First-principles data

When a surface Ni atom (bonded to 6 Al and 3 Ni, and to Cl of the adsorbate; 0.2 Å below the adsorbate-free surface's top heavy atom) beside reacted SOCl2 (split into OS (on Al and Ni) and 2 × Cl (on Al and Ni)) on pristine NiAl(110) (1.08 nm⁻² coverage) is calculated with RPBE ΔSCF on r2SCAN+rVV10 geometries (remark: its lab check passed, but had no case like this; other products may be lower), the core-level Ni 2p3/2 binding energy (from the Fermi level, calibrated to one measured line) is 852.47 eV and the core-level Ni 2p3/2 binding-energy shift (relative to the substrate's own line) is -0.41 eV.
We ran HSE06 ΔSCF on r2SCAN+rVV10 geometries on a Ni atom (bonded to 4 O) of gaseous bis(acetylacetonato)nickel (Ni(acac)2) (molecule in vacuo) (remark: its lab check passed, but lacked some of these elements; its calibration, in a metal, may not carry over; functionals disagree widely; less sure for a transition metal in a compound) and found that its core-level Ni 2p3/2 binding energy (from the vacuum level, calibrated to one measured line) is 861.08 eV.